Computed values

cadmium oxide CdO (Fm-3m, cubic), Ni_Cd center, 1 out of 16 by DFT-LDA -> density of states within about 0.4 eV of the Fermi energy 0.219 states/eV per atom, spin polarisation near the Fermi level -34.89 %, net spin magnetisation per cell 2.19 μB, largest local spin magnetic moment μ_spin 1.536 μB
NbCo2Sn (Pmma), neutral Nb vacancy (14-fold site), 32-atom cell, from the pure elements by r2SCAN meta-GGA (remark: doubtful) -> ΔEf 0.25 eV
InGaAsSb (Cm), (010) surface, 8.6 Å film by sX-LDA -> E_vac − E_CBM 3.98 eV
NdRh2B2C (I4/mmm), (100) surface, 5.7 Å film by GGA-PBEsol -> computed E_gap 0.00 eV
calcite-type FeBO3, neutral V_O center, 40-atom supercell, referenced to the pure elements by r2SCAN+rVV10 (remark: doubtful: it includes the strain energy of another functional's geometry) -> ΔEf 5.70 eV
SnLiRbBr3Cl3 (P1, triclinic) by SevenNet-l3i5+D3(BJ) (machine-learned potential) -> transverse acoustic velocity vT in polycrystalline form 1.202 km/s, elastic Debye temperature θD 127.6 K
Pd5CuIn4 intermetallic (P4/mmm, tetragonal), (110) slab, 6.8 Å thick film by GGA-PBEsol -> work function 4.64 eV
Y2ScIn2 intermetallic (P4/mbm, tetragonal), (100) slab, 7.8 Å thick film by r2SCAN meta-GGA -> work function 3.40 eV
NbPtAg3Pd (Pm) by PET-MAD-S 1.6 (machine-learned potential) -> elastic Debye temperature θD 235.5 K
W2SeTe3, V substituting for W (next to 2 Se and 4 Te) in a sheet, 1 in 12 by HSE06 hybrid DFT (remark: doubtful: it includes the strain energy of another functional's geometry) -> ΔE_sub -0.37 eV
NiIn6Bi2 intermetallic (P31m, trigonal) by HSE06 hybrid DFT -> density of states within about 0.4 eV of the Fermi energy 0.390 states/eV per atom
BaCa2As2O8 (R-3), neutral As vacancy, 26-atom cell, from the pure elements by GGA-PBEsol (remark: doubtful: the cell, or its vacuum, may be too small for this result) -> ΔEf 8.38 eV
ScPt2Zn2Ga2 intermetallic (R-3m, rhombohedral) by PET-MAD-S 1.6 (machine-learned potential) -> Voigt–Reuss–Hill shear modulus 28.86 GPa, VRH Young's modulus 79.78 GPa, elastic constant C11 180.2 GPa, elastic constant C12 106.1 GPa, elastic constant C13 68.49 GPa, elastic constant C33 174.0 GPa
titanium gold indium nitride Ti4AuInN2 (P-6m2, hexagonal) by vdW-DF3-opt1 -> density of states within about 0.4 eV of the Fermi energy 0.561 states/eV per atom
SrCa2Ag9 intermetallic (C2/m, monoclinic), neutral Ca_Ag center (site 1 of 3), 36-site supercell by r2SCAN meta-GGA -> mean outward NN displacement Δr around the defect 0.069 angstrom, maximum atomic displacement in the host lattice 0.113 angstrom
HfSbSe4 (C2/m), sheet, 2 layers by r2SCAN+D3(BJ) (remark: doubtful) -> work function 5.76 eV